The band of the bend of OH bonded to Si (the highest in wavenumber of 3 such; one mode per cell) at the reacting site before the step Mg-O-H* + HfCl4 → Mg-O-HfCl3* + HCl (earlier: MgCp2 binds at O-H and loses Cp as CpH, then H2O replaces the grafted group's Cp with OH, releasing CpH) on α-cristobalite SiO2(101) with 4.9 single silanols per nm² (1.6 nm² cell) was studied in rev-vdW-DF2 (remark: such values missed their lab check in r2SCAN+rVV10; other bonds also changed, which the equation doesn't show), where its harmonic wavenumber equals 1041 cm^-1.